crystal, space group, case, functional, result
barium iron tin oxide Ba3FeSn2O9, No. 164, under 10 GPa, LDA+U, N(E) within ~0.4 eV of EF 0.190 states/eV per atom; degree of spin polarisation around EF 48.85 %; largest local magnetic moment (spin contribution) 3.733 μB
lead aluminum zirconium oxide PbAl2ZrO6, No. 38, -, HSE06, calculated minimum direct band gap 4.707 eV; median photon energy hν for optical transitions 9.435 eV
niobium cobalt silicide NbCo3Si2, No. 123, -, PBEsol+DMFT, long-time d-shell moment in the paramagnet (maximum over sites) 0.222 μB; largest instantaneous d-shell moment m_inst 1.721 μB; mass enhancement m*/m 1.433
La5PSb4, I4/mmm, +3.6% biaxial strain in the (001) plane, r2SCAN, volume 36.0 Å³ per atom